DFT results

* ordered Hf$_{1.5}$Ti$_{0.5}$AlC in P3m1, +1.5% equibiaxial strain in (10$\bar{1}$0): GGA-PBE density of states within about 0.2 eV of the Fermi level 0.326 states/eV per atom